- Lu2S2Se in No. 71: r2SCAN me* 0.39 mₑ
- Hg3Mg5S5Se3 in No. 156: rSCAN calculated direct gap Eg,dir 0.625 eV
- As2Nb3P2Ta in No. 8, -1.2% biaxial strain in the (001) plane: PBEsol lowest zone-center optical phonon frequency (negative if imaginary) 136.3 1/cm
- AgCa2Zn in No. 123: r2SCAN+SOC atomic volume 25 A^3/atom
- AuHg4Zr in No. 191: SevenNet-l3i5 (machine-learned potential) bulk modulus 76 GPa
- AlAsO6Sr2 in No. 225: HSE06 calculated bandgap energy 3.3 eV
- LiNaSe in No. 129: PET-OMat-S (machine-learned potential) bulk modulus 29 GPa
- Y6Pd2Li3Ag in I4mm: r2SCAN mass per unit volume 5.084 g/cm^3, mean distance to the closest neighbouring atom 3.070 Å, lattice constant a 5.100 Å, unit-cell parameter c 21.97 Å, mean Ag–neighbor distance (8 nearest neighbors) 3.149 Å, mean Li–neighbor distance (8 nearest neighbors) 3.204 Å
- AsNbP2Ta2 in No. 38: MACE-MPA-0 (machine-learned potential) lowest zone-center optical phonon frequency (negative if imaginary) 88.16 1/cm
- AsCa2Na2P in No. 99: r2SCAN E_f -0.9 eV atom⁻¹
- ZrNbSn in I4/mmm: HLE17 D(E) averaged from about 0.4 eV below to about 0.4 eV above EF 0.687 states/eV per atom
- Al5Ti in No. 167: r2SCAN D(E) averaged from about 0.4 eV below to about 0.4 eV above EF 0.571 states/eV per atom